Simulation summary

Q: What does r²SCAN give for an In atom (bonded to 5 O; 2.47 Å from the defect) at interstitial H (charge +1; as a hydroxyl; nearest metals In at 2.5 Å, Zn at 2.5 Å, Zn at 2.5 Å, Zn at 2.7 Å and In at 2.8 Å) in amorphous oxide with a metal composition of In:Ga:Zn = 1:1:4 (remark: not checked against measurements; a learned potential made the glass; includes a lasting rearrangement of the glass; without the cell's charged background, about 0.2 eV higher per unit of positive charge; with the core hole its sign may differ)?
A: The initial-state indium 1s core-electron binding energy minus its mean value in the film without defects is -0.06 eV and the initial-state contribution to the In 1s binding energy shift, referenced to the same atom with no defect present is 0.09 eV.

Q: What does r²SCAN give for vacancy-mediated migration of W in Ta<sub>2</sub>AlC in P6<sub>3</sub>/mmc (substituting for Al, as a complex with a vacant Al site)?
A: The magnetic moment of W in the lowest-energy state is 0.0 μB, the ground-state relaxation volume is 1.1 Å^3, the closest W-Ta contact in the lowest-energy structure is 2.80 Å and the closest W-Al contact in the lowest-energy structure is 2.92 Å.

Task: estimate the RPBE//rev-vdW-DF2 result for TaCl adsorbed on Al-terminated Al3Ta(110) (remark: the same calculation in rev-vdW-DF2 missed its lab check).
Answer: energy of formation from Ta(s), HCl(g) and H<sub>2</sub>(g) -0.21 eV

Task: estimate the harmonic transition-state theory on optB88-vdW//rev-vdW-DF2 result for the dissociation of Mo(HI)(NH)I<sub>2</sub>* into Mo(NH)I<sub>2</sub>* and HI* on Mo/N-terminated β-Mo<sub>2</sub>N(001) (remark: the same calculation in rev-vdW-DF2 missed its lab check on barriers; a bond is so stretched that an adsorbate may be little more than its pieces; the program warned about an electronic state; the path may not begin at the reactant's pose; only an estimate, as no saddle converged).
Answer: lg(k<sub>fwd</sub>/s⁻¹) at 200 °C 11.0, lg(k<sub>fwd</sub>/s⁻¹) at 300 °C 11.3 and lg(k<sub>fwd</sub>/s⁻¹) at 400 °C 11.5

Q: What does a collision-limit estimate on ωB97M-V//PBE0-D3(BJ) give for the gas-phase reaction SiMe3(OCH2CF3) → SiMe3 + OCH2CF3 (remark: not checked against measurements)?
A: The log10 of the upper-bound first-order rate constant (s⁻¹) in the high-pressure limit at 200 °C is -36.0, the log10 of the upper-bound first-order rate constant (s⁻¹) in the high-pressure limit at 300 °C is -26.2 and the log10 of the upper-bound first-order rate constant (s⁻¹) in the high-pressure limit at 400 °C is -19.3.

Task: estimate the r2SCAN-D4//ωB97X-D3(BJ) result for the gas-phase dissociation PHMe2 → PMe2 + H (remark: not checked against measurements).
Answer: ΔE<sub>diss</sub>(0 K) 3.22 eV

Task: estimate the HISS result for V_O with 2 added H near the a-HfO<sub>2</sub>/a-In<sub>3</sub>GaZn<sub>2</sub>O<sub>8</sub> interface (0.1 Å deep in a-HfO<sub>2</sub>, measured from interface 1) (remark: one site in one model; the passivant doesn't stay bonded at the defect; a nearby site is lower; a lower state of another sort isn't counted; the same calculation in HSE06 missed its lab check).
Answer: (+4/+2) charge transition level above the VBM of amorphous In<sub>3</sub>GaZn<sub>2</sub>O<sub>8</sub> 2.94 eV

Task: estimate the HSE06 (partly with r2SCAN force constants) + T-matrix and Boltzmann transport result for Cu substituting for Al in corundum (Al<sub>2</sub>O<sub>3</sub>) (1×10^20 uncharged defects per cm³, each with 2 unpaired electrons, mean over directions) (remark: the same calculation in r2SCAN missed its lab check; leaves out scattering by the defect's spin or reorientation).
Answer: lattice thermal conductivity suppression (1 − κ<sub>L</sub>/κ<sub>L</sub>,0) at room temperature 11 % and excess thermal resistivity at room temperature 3.2 m K/kW